Calculated properties

## Pt₃PdGeSi₃ [Pm]
PET-OMAD-S (machine-learned potential) results
K_0: 173 GPa

## LiAsBr₄ [C2/m]
PET-OMAD-S+D3(BJ) (machine-learned potential) results
K_0: 23 GPa

## YGaO₃ [R32]
MACE-MPA-0 (machine-learned potential) results
K_0: 158 GPa

## Cu
revPBE results
K_0: 127 GPa
lab value: bulk modulus 138 GPa (293 K)

## InAl11 [Amm2]
PET-OMat-S (machine-learned potential) results
K_0: 67 GPa

## InGa₃AlN₅ [R3m]
PET-OMat-S (machine-learned potential) results
K_0: 157 GPa

## wurtzite CdTe [P6₃mc]
PET-MAD-S 1.6 (machine-learned potential) results
K_0: 38 GPa
lab value: CdTe (cubic ZnS type, F-43m): bulk modulus 42 GPa (mean cation polyhedral modulus, equals crystal's by symmetry)

## CuI₂ [P4₂/nmc]
rVV10 results
K_0: 23 GPa

## MnFeCo3Pd3 [Pmmm]
PET-OMat-S (machine-learned potential) results
K_0: 106 GPa

## PdNi [P-6m2]
EAM (force field) results
K_0: 152 GPa

## NaAg₂NbS₄ [I-42m]
SevenNet-l3i5 (machine-learned potential) results
K_0: 35 GPa

## Ca₂ZrTiO₆ [P4/mmm]
rigid-ion Morse (force field) results
K_0: 180 GPa